DFT-r2SCAN gives Ag2 Pt1 Zn1 (No. 123) (remark: metallic, and in good metals electrons carry most of the heat) a bulk over shear modulus of 3.03, a longitudinal sound speed of 4.06 km/s, a transverse sound speed of 1.94 km/s, a mean sound speed of 2.19 km/s, a Debye temperature of 260 K and a minimum lattice thermal conductivity of 0.71 W/(m K).
DFT-r2SCAN predicts that Am1 Na8 O18 Si6 (No. 166) has a mean electron effective mass of 21.00 electron masses.
DFT-r2SCAN predicts that C1 La2 Mn1 Mo1 Si2 (No. 8) has a formation energy of -0.54 eV per atom.
DFT-r2SCAN gives Fe1 Mn3 Rh12 (No. 123) a net magnetic moment of 0.04 μB per atom.
DFT-r2SCAN predicts that Co4 Fe1 Sc1 (No. 216) has a unscreened plasma energy of free electrons of 4.16 eV, a lowest plasmon of 9.70 eV, a plasmonic quality −ε1/ε2 at 633 nm of 0.39, a sunlight absorbed by an opaque piece of 35 %, a daylight through a 10 nm film of 20 % and a mean interband ε2 from 800 to 2500 nm of 51.
DFT-r2SCAN predicts that YAu2Ga (P63/mmc) has a colour CIELAB (L*) of 72, a colour CIELAB (a*) of 3, a colour CIELAB (b*) of 2 and a colour CIELAB (C*) of 4.
DFT-HSE06 gives F6 Na1 Pt1 (No. 149) a calculated least direct gap of 1.64 eV.
r²SCAN+rVV10 predicts that As2 In1 Rb1 Sn1 (No. 12) has a nearest neighbours (In–As) of 2.64 Å, a nearest neighbours (Sn–As) of 2.70 Å and a nearest neighbours (Rb–As) of 3.46 Å.
DFT-r2SCAN predicts that La6AgIn3 (P21/m) has a field gradient Vzz (Ag) of 1.65 ×10²¹ V/m² and a field gradient's asymmetry (Ag) of 0.26.
DFT-r2SCAN predicts that Co8 Nb1 Zr3 (No. 160) has a field gradient Vzz (Nb) of -0.02 ×10²¹ V/m².
r²SCAN+U gives KVCl2F2 (Cmmm) a mean electron effective mass of 12.00 electron masses.
r²SCAN+rVV10 gives Br1 Cl3 Pu1 Rb1 (No. 12) a mean electron effective mass of 12.00 electron masses.